Calculated properties

compound; space group; case; theory; magnetic moment per atom [Bohr magnetons per atom]
hexagonal LuMn6Sn6; No. 191; in the LuRe6Sn6 lattice; DFT (PBE); 1.0